First-principles data

DFT-LDA gives CuInF2Cl2 (P4mm, tetragonal) (remark: doubtful: it relaxed to a cell whose proportions differ from the given one's by over 8%) a near-Fermi-level density of states (DOS, window half-width ≈ 0.2 eV) of 0.253 states/eV per atom.
DFT (PBEsol) gives B1 YTe a near-Fermi-level density of states (DOS, window half-width ≈ 0.2 eV) of 0.564 states/eV per atom, an average Fermi velocity of 7.948 10⁵ m/s, an isotropic shear modulus μ (Hill approximation) of 25.37 GPa, a Hill-averaged Young's modulus of 67.87 GPa, an elastic stiffness constant C11 of 179.7 GPa and an elastic stiffness constant C12 of 14.60 GPa.
DFT (PBE) gives TiTaC2 (R-3m, rhombohedral) (lattice fixed to that of ZrTaC2) a near-Fermi-level density of states (DOS, window half-width ≈ 0.2 eV) of 0.339 states/eV per atom.
DFT (PBE) gives RbLaSn2S6 (P4/mmm) a near-Fermi-level density of states (DOS, window half-width ≈ 0.2 eV) of 0.169 states/eV per atom.